DFT results

O interstitial at the 180° ferroelectric domain wall on (100) in Pca2₁-HfO2, reversed-tetragonal wall with registered polar layers, Q = -2, defect located at (0, 0, 0.5) in the non-polar parent's cell, one defect per 51 Å² of domain wall, DW motion with oxygen crossing the cation layer
functional: PBEsol on r2SCAN+rVV10 geometries
remark: not checked against measurements
energy barrier for moving the defect-free domain wall over the same wall area: 0.103 eV

Y_Hf at the 180° domain wall on (010) in polar orthorhombic HfO2 (space group Pca2_1), tetragonal pattern kept, polar layers in register, -2% biaxial strain transverse to the polar axis, charge -1, defect at (0, 0, 0) (non-polar parent cell), 1 defect per 52 Å² of wall, path with O staying inside its cation tetrahedron
functional: r2SCAN on r2SCAN+rVV10 geometries
remark: not checked against measurements
energy barrier for moving the defect-free domain wall over the same wall area: 0.190 eV

N_O at the 180° domain wall on (010) in polar orthorhombic ZrO2 (space group Pca2_1), 4-coordinate O site, defect at (0.25, 0.25, 0.25) of the nonpolar prototype cell, charge state -1, one per 54 Å² of a wall that preserves the tetragonal pattern and polar-layer registry and moves with each O staying in its cation tetrahedron
functional: r2SCAN+rVV10
remark: not checked against measurements
energy barrier for moving the defect-free domain wall over the same wall area: 0.096 eV